Calculated properties

aminated monoclinic HfO2(001), with 3.8 bridging NH2 and 3.8 bridging OH per nm², reaction Ru(EtCp)2 → Ru(EtCp)* + EtCp* (Ru(EtCp)2 = bis(ethylcyclopentadienyl)ruthenium), 1.06 nm² cell; ωB97M-V//r2SCAN+rVV10 (remark: not checked against measurements; the slab has a lower form); reaction energy to the adsorbed products relative to the separated reactants (annealed surface): 1.92 eV